Simulation summary

When HfZrO4 in Cmmm is calculated with GW (G₀W₀@PBE), the calculated band gap is 5.32 eV. In experiments on InN (zincblende, F-43m) at ambient pressure, the band gap is 0.61 eV (direct). When InN in F$\bar{4}$3m (under 4.5 GPa pressure) is calculated with PBEsol, the calculated band gap is 0.00 eV.